Computed values

Crystal, Space group, Case, Theory, Result
CoC4N2H4Br2, Cmmm, -, HSE06, mean electron mass 0.95 m_e
C4HN5, "P2_1/c, monoclinic", ε_biax = +0.8% in the (010) plane, r²SCAN+D3(BJ), theoretical band gap 4.26 eV
C18H15NO2, "P2_1, monoclinic", pressure: 1.5 GPa, r²SCAN+D4, theoretical band gap 3.35 eV
Mn2Al, "I4/mmm, tetragonal", ε_biax = +0.5% in the (110) plane, WC, density of states within about 0.2 eV of the Fermi level 0.949 states/eV per atom; mean Fermi velocity 2.102 10⁵ m/s
Co2Ni2IrAl5, "P2/m, monoclinic", -, r2SCAN, mean distance from the Ir site to its 14 nearest neighbours 2.700 Å
ordered TiReS1.5Te2.5, "P3m1, trigonal", -, rVV10, energy of formation -0.34 eV/atom
Sc4Co2Cu, "R-3m, rhombohedral", -, HSE06, density of states within about 0.2 eV of the Fermi level 0.466 states/eV per atom
Cs2FeSe2, "Ibam, orthorhombic", -, PET-OMat-S (machine-learned potential), shear modulus (Hill average) 7.54 GPa; Young's modulus (Hill average) 19.37 GPa; Poisson's ratio (Hill average) 0.285; longitudinal speed of sound in a polycrystal 2.404 km/s; transverse speed of sound in a polycrystal 1.319 km/s; elastic Debye temperature 131.7 K
α-CO, "P2_13, cubic", -, r²SCAN+D3(BJ), theoretical band gap 6.44 eV
ordered Hg0.25Cd0.75S0.875Se0.125, "P3m1, trigonal", ε_biax = +1% in the (11-20) plane, HSE06, "theoretical smallest direct gap 1.220 eV; energy relative to the unstrained cell 1.151 meV/atom; mean in-plane stress, positive in tension 0.833 GPa"
InAl2B2BiSb4, "Imm2, orthorhombic", shear strain of +2.25% between the [001] and [100] directions, AM05, density of states within about 0.2 eV of the Fermi level 0.082 states/eV per atom
RuCo2CuAl4, R-3m, -, PBEsol, energy of formation -0.51 eV/atom
Nb6GaSn, "Pm-3, cubic", -, HSE06, theoretical band gap 0.00 eV
AlSe2, P1, -, HSE06, density 3.885 g/cm³; mean distance to the nearest neighbour 2.358 Å; lattice constant a 3.872 Å; lattice constant b 6.283 Å; lattice constant c 7.154 Å; mean distance from the Al site to its 4 nearest neighbours 2.416 Å
MgRuGa, "Amm2, orthorhombic", -, HISS, theoretical band gap 0.00 eV
ZrMo2SiC4, "P3m1, trigonal", -, r2SCAN, lattice constant a 3.431 Å; lattice constant c 10.14 Å; density 5.772 g/cm³; mean distance to the nearest neighbour 1.985 Å; shortest distance from Zr to its first shell of neighbours 2.137 Å; longest distance from Zr to its first shell of neighbours 2.359 Å